the gas-phase reaction NCl → N + Cl / a collision-limit estimate on CCSD(T)//PBE0-D3(BJ) (remark: not checked against measurements) / log10(k∞,max/s⁻¹) at 200 °C: -12.7 / log10(k∞,max/s⁻¹) at 300 °C: -7.9 / log10(k∞,max/s⁻¹) at 400 °C: -4.4
3C-SiC [F-43m], vacancy of Si, in its lowest form at each charge / r²SCAN (remark: the spin is unsure; not checked against measurements) / defect relaxation volume for q = 0: 3.4 Å3 / lower bound over defect orientations of the formation energy change per unit tensile biaxial strain in the (001) plane, defect charge 0: -91 meV/% / largest (most positive or least negative) strain derivative of the formation energy among defect orientations, (001) biaxial tension, q = 0: -51 meV/% / rate of change of the formation energy with uniaxial-stress tensile strain along [110], q = 0, lowest value over orientations: -49 meV/% / strain derivative of the defect formation energy for uniaxial stress along [110] (tensile strain positive), charge state 0, maximum over defect orientations: -27 meV/%
Mo2N(001) slab (β phase, Mo/N termination) with CH3CCH adsorbed / RPBE//rev-vdW-DF2 (remark: the same calculation in rev-vdW-DF2 missed its lab check) / adsorption energy, with more negative values meaning stronger binding: -1.62 eV / energy of formation from CH4(g) and H2(g): 3.35 eV
aqueous species Mg(H2O)6²⁺, oct., spin mult. 1 / ωB97M-V/SMD//B3LYP-D4 with 12 explicit outer waters / avg. total IAO charge on outer H₂O: 0.54 e
dissociative electron attachment to gas-phase MoO2F yielding MoO2⁻ + F / r2SCAN-D4//ωB97X-D3(BJ) (remark: not checked against measurements) / minimum energy thermochemically required for the reaction at 0 K: 3.97 eV
amorphous SiO2 with 4.1 OH per nm², etch step (*O)SiF3 + CH3F(g) → *OCH3 + SiF4(g) (CH3F breaking the last Si-O back bond; once the site has reacted with 2 HF), at the Si that starts bonded to F at 1.56, F at 1.57, F at 1.57 and O at 1.60 Å, whose 1.60 Å bond breaks, 1.45 nm² cell / RPBE//r2SCAN+rVV10 (remark: not checked against measurements; a better way to the gas may need less; one patch of a glass that a learned potential made; one site of one small amorphous model; the surface is metastable, as it has a lower form) / desorption energy of the gas-phase product: -0.38 eV
shorted MIM structure with ruthenium-terminated RuAl(001) plates and a (001)-oriented P4mm KNbO3 insulator, tFE = 17 cation layers, KO-terminated, RuAl (CsCl type) strained to the FE lattice, sharp interfaces, single domain / RPBE on r2SCAN+rVV10 geometries (remark: the same calculation in HSE06 missed its lab check; the electrode is strained by up to 5.8%; sensitive to the k-mesh; carriers spilled into the film in r2SCAN+rVV10, so barriers and fields reflect a pinned band edge, not the interface) / electron SBH at the interface on the tail side of the polarization vector: 0.05 eV / electron barrier height for polarization directed toward the interface: -0.35 eV / Schottky barrier for holes ΦBp (P away from the contact): 1.59 eV / EF − EV at the interface that the polarisation points towards: 1.99 eV
InGaZnO4 in the amorphous phase, O atom (neighbours Zn at 1.97 Å (which has 5 O), Zn at 2.00 Å (4 O), Zn at 2.05 Å (4 O), In at 2.07 Å (5 O); 2.44 Å from the defect) at interstitial H (charge -1; as H on metal; nearest metals Zn at 1.6 Å, Zn at 1.8 Å, In at 2.7 Å, In at 2.7 Å and Zn at 3.2 Å) / HSE06 on r2SCAN geometries (remark: such values missed their lab check; a learned potential made the glass; usually not the lowest form at this charge; includes a lasting rearrangement of the glass) / ¹⁷O quadrupolar coupling constant C_Q: -2.74 MHz / quadrupole asymmetry parameter η: 0.64
gas-phase DEA channel P(NH2)2 + e⁻ → P(NH2) + NH2⁻ / B2GP-PLYP-D3(BJ)//ωB97X-D3(BJ) (remark: not checked against measurements; a ground state's spin is unsure) / minimum energy thermochemically required for the reaction at 0 K: 2.60 eV
surface step NH3* + O* → NH2* + OH* on the (0001) face of ruthenium / rev-vdW-DF2 (remark: this method missed its lab check) / Ea relative to separately adsorbed reactants: 1.15 eV
gas-phase EI fragmentation pathway InCl(OH) + e⁻ → In(OH) + Cl⁺ + 2e⁻ / r2SCAN-D4//ωB97X-D3(BJ) (remark: not checked against measurements) / minimum energy thermochemically required for the reaction at 0 K: 15.24 eV
gas-phase dissociative ionization e⁻ + IrCp(CO)(NH3) → IrCp(CO) + NH3⁺ + 2 e⁻ / r2SCAN-D4//ωB97X-D3(BJ) (remark: not checked against measurements; a ground state's spin is unsure) / minimum energy thermochemically required for the reaction at 0 K: 11.36 eV
perovskite (SrTiO3)_8 cell with La occupying 2 of the Sr positions and 1 more left vacant, most stable configuration found, cell and ions fully relaxed, P-4m2 symmetry / r2SCAN+rVV10 (remark: not checked against measurements) / greatest distance of any O atom from its ideal site: 0.24 Å
amorphous In-Zn oxide (In:Zn = 5:1), In atom (bonded to 6 O; 3.97 Å from the defect) at interstitial H (charge -1; as H on metal; nearest metals In at 1.9 Å, In at 2.0 Å, In at 2.7 Å, In at 2.9 Å and In at 3.4 Å) / LAK on r2SCAN geometries (remark: such values missed their lab check, which had only other elements; a learned potential made the glass; usually not the lowest form at this charge; includes a lasting rearrangement of the glass) / ¹¹⁵In NMR quadrupolar coupling parameter C_Q: -113 MHz
the gas-phase dissociative ionization e⁻ + GeH3(iPr) → GeH2(iPr)⁺ + H + 2 e⁻ / ωB97M-V//ωB97X-D3(BJ) (remark: not checked against measurements) / minimum energy thermochemically required for the reaction at 0 K: 10.58 eV
a-Al2O3 with a surface OH coverage of 7.2 per nm², reaction O-H* + Ru(chd)(CO)3 → O-Ru(CO)3(chd·H)* (Ru(chd)(CO)3 = tricarbonyl(1,3-cyclohexadiene)ruthenium), 1.11 nm² supercell, gas pressure 10 Pa / transition-state theory on r2SCAN+rVV10 (remark: this method missed its lab check on sticking probabilities; a lower path may exist; one patch of a glass that a learned potential made; the slab has a lower form; with estimated vibrations) / base-10 logarithm of the Arrhenius A factor for reaction from the adsorbed precursor state in s⁻¹ at 250 °C: 13.4 / log10[k(250 °C)/s⁻¹] for the adsorbed precursor state reacting: -5.2
wurtzite GaN co-doped with Zn (12.5% of cation sites) and Hf (12.5% of cation sites), fully relaxed, single Ga36Zn6Hf6N48 SQS / r2SCAN+rVV10 / effective coordination number of nitrogen: 3.9 / mean bond length at N sites: 1.970 Å
the reaction SiH4* → SiH3* + H* on Ni-terminated δ-Ni2Si(100) (axes b < a < c) precovered with 1.9 (EtCp) per nm², 1.57 nm² cell / harmonic transition-state theory on rev-vdW-DF2 (remark: this method missed its lab check on clean surfaces' barriers; it may split as it lands) / log10(kf/s⁻¹) at 200 °C: 11.4 / log10(kf/s⁻¹) at 300 °C: 11.8 / log10(kf/s⁻¹) at 400 °C: 12.1
Cu2O(100) slab with 5.6 bridge-bonded OH per nm² (native Cu oxide model), reaction O-H* + Hf(OiPr)4 → O-Hf(OiPr)3* + iPrOH (Hf(OiPr)4 = tetraisopropoxohafnium), 1.43 nm² supercell, gas pressure 10 Pa / transition-state theory on rev-vdW-DF2//r2SCAN+rVV10 (remark: this method missed its lab check on sticking probabilities; crowded by its periodic images; includes a rearrangement of the surface) / log10(net TOF / s⁻¹) at 150 °C, without competing reactions: 4.1 / log10(net TOF / s⁻¹) at 250 °C, without competing reactions: 4.1 / log10(net TOF / s⁻¹) at 350 °C, without competing reactions: 4.0 / log10(net TOF / s⁻¹) at 450 °C, without competing reactions: 3.8
bare GaN(10-10) / HSE06//r2SCAN+rVV10 (remark: a thin slab's edges, which may be those of its other face) / EV relative to E_vac: -6.27 eV / energy of the bottom of the conduction band, with the vacuum level as zero: -3.45 eV
Si2N2O [Cmc21], interstitial H next to interstitial H, charge 0, Cs symmetry, atom: one of the defect's two H, with 1 H as neighbours / r²SCAN / highest single-atom vibrational wavenumber with all other atoms frozen: 3196 cm⁻¹ / single-atom vibrational frequency along the axis of intermediate stiffness with all other atoms frozen: 480 cm⁻¹ / single-atom vibrational frequency in the softest direction with all other atoms frozen: 469 cm⁻¹
β-Ga2O3 [C2/m], F on O's site next to N on O's site, in its lowest form at each charge / HSE06 (remark: the pair may not be bound; not checked against measurements) / relaxation volume in charge state +2 with the Fermi level at the valence band maximum: 5.4 Å3 / relaxation volume ΔV_rel of the +2 charge state, Fermi energy at the conduction band edge: 20.3 Å3 / dE_f/dε_∥ ((001) biaxial strain, tension positive, charge state +2, EF = E_VBM): -227 meV/% / dE_f/dε (uniaxial stress ∥ [100], tensile ε > 0, q = +2, EF = E_VBM): -95 meV/%
adsorbed cyclo-C(CH2CH3)CH2CH2CHCHCH on the (321) surface of molybdenum / RPBE//rev-vdW-DF2 (remark: the same calculation in rev-vdW-DF2 missed its lab check) / adsorption energy, with more negative values meaning stronger binding: -1.15 eV / energy of formation from CH4(g) and H2(g): 7.55 eV
wurtzite GaN with 33.3% In on the cation sublattice, (0001) epitaxial film, -1% biaxial strain, alloy modeled by one Ga32In16N48 SQS / r2SCAN+rVV10 / effective coordination number of gallium: 4.0 / mean bond length at Ga sites: 1.951 Å / effective coordination number of indium: 4.0 / mean bond length at In sites: 2.121 Å / effective coordination number of nitrogen: 3.8 / mean bond length at N sites: 1.990 Å